{"formula": "ferroelectric Pca2_1 Hf0.5Zr0.5O2(001) film sandwiched between W(110) electrodes under short-circuit conditions", "case": "8-cation-plane ordered alloy film, W (bcc) strained to match, abrupt contacts, up-polarized single-domain state, P vs. cubic fluorite, top contact with 1/2 added H per terminal cation", "xc": "PBEsol with a finer k-mesh on r2SCAN+rVV10 geometries", "remark": "not checked against measurements; includes any change in the interface's reconstruction", "energy change from the stoichiometric interface (relative to H2 at 0 K, uncorrected) [eV per H added]": -0.71}
{"formula": "a shorted capacitor of polar (Pca21) Hf0.5Zr0.5O2 (001) between Mo(110) electrodes", "case": "8 cation planes thick, ordered alloy, bcc Mo strained to fit the film, abrupt single-domain model, polarization counted from cubic fluorite, with 1/2 H added for each outermost cation at its top interface, polarized away from the top interface", "xc": "r2SCAN+rVV10", "remark": "not checked against measurements; includes any change in the interface's reconstruction", "energy change from the stoichiometric interface (relative to H2 at 0 K, uncorrected) [eV per H added]": -0.42}
{"formula": "ferroelectric Pca2_1 Hf0.5Zr0.5O2(111) film sandwiched between Ru(0001) electrodes under short-circuit conditions", "case": "single-domain ordered-alloy slab with 6 cation planes, hexagonal close-packed ruthenium strained to match it, abrupt contacts, P = 0 for cubic fluorite, hydrogen excess of 1/2 per outermost cation at the top contact, P directed toward it", "xc": "r2SCAN+rVV10", "remark": "not checked against measurements; includes any change in the interface's reconstruction", "energy change from the stoichiometric interface (relative to H2 at 0 K, uncorrected) [eV per H added]": -0.61}
{"formula": "short-circuited metal-insulator-metal stack (metal: Pt(111), insulator: wurtzite Al0.67Sc0.33N(0001))", "case": "8 cation planes thick, ordered alloy with zigzag chains of the rarer cation, fcc Pt strained to fit the film, abrupt single-domain model, with 1/3 H added for each outermost cation at its top interface, polarized away from the top interface", "xc": "LDA on r2SCAN+rVV10 geometries", "remark": "not checked against measurements; includes any change in the interface's reconstruction", "energy change from the stoichiometric interface (relative to H2 at 0 K, uncorrected) [eV per H added]": -0.71}